First-principles data

| Compound | Case | Method | G0W0 hole density-of-states effective mass [m_e] |
|---|---|---|---|
| zincblende GeSi | start: r²SCAN, carriers: holes | G0W0@r2SCAN, with spin-orbit coupling where it matters, at 300 K | 0.56 |